Computed values

## C guest atoms at the symmetric (20-21)[1-210] tilt boundary of hcp Ru, GB solute coverage = 1.39 atoms nm⁻²
DFT (PBEsol) results
remark: the same calculation in r2SCAN missed its lab check
min. E_seg, E(most stable segregation site) − E(most stable site in bulk Ru): -1.34 eV